DFT results

Within optB88-vdW, Pb3O4 (space group Pbam) (+1% biaxial strain in the (001) plane, other dimensions held) is found to have a harmonic mean of the directional hole effective masses of 0.837 m_e.

CH6BF4N3 (space group R3m) was studied in HISS (remark: doubtful), where its harmonic mean of the directional hole effective masses equals 3.980 m_e.

BaSr2O3 (space group C2/c, #15) was studied in r2SCAN+D4, where its harmonic mean of the directional hole effective masses equals 1.709 m_e and its total-energy difference E − E(ordered Immm) equals -0.576 meV atom⁻¹.

Within r2SCAN, Sr3AsClBr2 (space group P4/mmm, #123) is found to have a harmonic mean of the directional hole effective masses of 0.417 m_e.